Within LDA, the (100) surface of iridium nickel silicide IrNiSi2 (Pmn21) (5.2 Å film) is found to have a work function of 4.84 eV.
The (010) surface of hafnium tantalum niobium carbide HfTaNbC3 (Imm2) (4.5 Å film) was studied in r2SCAN, where its work function equals 3.10 eV.